Simulation summary

CsInBr3 [Fm-3m], gap: HSE06, wavelength: 589, thickness: 500 | r2SCAN+rVV10 | calculated Kane energy parameter of the lowest vertical band-to-band transition 2.79 eV
CaC4O4 [C2/m], gap: HSE06, wavelength: 589, thickness: 500 | DFT (r2SCAN) | calculated Kane energy parameter of the lowest vertical band-to-band transition 0.00 eV